First-principles data

interstitial carbon in the asymmetric Σ17 (1 5̄ 5)/(7̄ 1̄ 1) boundary with 61.9° misorientation in fluorite-structured CoSi₂, site ranked 56 of 107 from the most stable by a learned potential, 0.99 solute atoms per nm²
functional: RPBE
remark: not checked against measurements; may depend on the cell's size
energy of segregation from the most favourable site in bulk CoSi₂ (negative if exothermic): 0.31 eV